Simulation summary

GGA-PBEsol gives Mn₄Pt₂Pd₂CoNi₃ [I4mm] an E_f of 0.0 eV atom⁻¹.

rVV10 gives TiTa2NbS8 [P2/m] an E_f of -1.2 eV atom⁻¹.

DFT-LDA predicts that K₂AgCl [Cmcm] has an E_f of -1.0 eV atom⁻¹.

vdW-DF-C09 gives NaTlO [Pmmn] (remark: doubtful: it includes the strain energy of another functional's geometry) an E_f of -1.1 eV atom⁻¹.